Simulation summary

hydroxylated monoclinic HfO2(001), with 7.6 bridging OH per nm², then modified (OH replaced by Br: 0.9 per nm²), recoil ejection of Br from the surface, kick along the outward normal to the Br atom, which has 1 Br-Hf bond to the surface and is outermost, 1.06 nm² cell at 0 K, one trajectory after a recoil of 5.766 eV
functional: r2SCAN molecular dynamics
local magnetic moment in the atomic spheres of the Br at 14.8 fs: 0.00 μ_B
local magnetic moment in the atomic spheres of the Br at 28.3 fs: 0.00 μ_B
local magnetic moment in the atomic spheres of the Br at 43.3 fs: 0.00 μ_B
local magnetic moment in the atomic spheres of the Br at 59.8 fs: 0.00 μ_B
local magnetic moment in the atomic spheres of the Br at 77.8 fs: 0.00 μ_B